First-principles data

Formula	Case	Theory	Remark	Result
gaseous BMe3(OMe2)	name: (dimethyl ether)trimethylboron	binary-encounter-Bethe (BEB) theory on G0W0 levels//ωB97X-D3(BJ)	this method missed its lab check	peak total electron-impact ionization cross section 20.3 Å²
gaseous AlH(nPr)	name: hydrido(propyl)aluminium	binary-encounter-Bethe (BEB) theory on G0W0 levels//ωB97X-D3(BJ)	this method missed its lab check	peak total electron-impact ionization cross section 13.2 Å²
gaseous SbH2(OEt)	name: ethoxodihydridoantimony	binary-encounter-Bethe (BEB) theory on Hartree-Fock orbitals with an ωB97M-V threshold	this method missed its lab check	peak total electron-impact ionization cross section 11.8 Å²
gaseous InMe(OMe)2	name: dimethoxo(methyl)indium	binary-encounter-Bethe (BEB) theory on G0W0 levels//ωB97X-D3(BJ)	this method missed its lab check	peak total electron-impact ionization cross section 17.6 Å²
gaseous SiMeBr3	name: tribromo(methyl)silane	binary-encounter-Bethe (BEB) theory on G0W0 levels//ωB97X-D3(BJ)	this method missed its lab check	peak total electron-impact ionization cross section 18.7 Å²
gaseous YCl2	name: yttrium dichloride	binary-encounter-Bethe (BEB) theory on G0W0 levels//ωB97X-D3(BJ)	not checked against measurements	peak total electron-impact ionization cross section 12.3 Å²; electron energy at the peak of the ionization cross section 62 eV
gaseous InFCl	name: chlorofluoroindium	binary-encounter-Bethe (BEB) theory on G0W0 levels//ωB97X-D3(BJ)	this method missed its lab check	peak total electron-impact ionization cross section 8.68 Å²
gaseous AsH2(OEt)	name: ethoxyarsine	binary-encounter-Bethe (BEB) theory on G0W0 levels//ωB97X-D3(BJ)	this method missed its lab check	peak total electron-impact ionization cross section 12.3 Å²
gaseous SiMe3(NH2)	name: aminotrimethylsilane	binary-encounter-Bethe (BEB) theory on Hartree-Fock orbitals with an ωB97M-V threshold	this method missed its lab check	peak total electron-impact ionization cross section 14.5 Å²
gaseous AsH2I	name: iodoarsine	binary-encounter-Bethe (BEB) theory on Hartree-Fock orbitals with an ωB97M-V threshold	this method missed its lab check	peak total electron-impact ionization cross section 10.2 Å²
gaseous Al(OiPr)2	name: diisopropoxoaluminium	binary-encounter-Bethe (BEB) theory on Hartree-Fock orbitals with an ωB97M-V threshold	this method missed its lab check	peak total electron-impact ionization cross section 21.2 Å²
gaseous Sn(SH)4	name: tetrakis(sulfanyl)tin	binary-encounter-Bethe (BEB) theory on G0W0 levels//ωB97X-D3(BJ)	this method missed its lab check	peak total electron-impact ionization cross section 20.9 Å²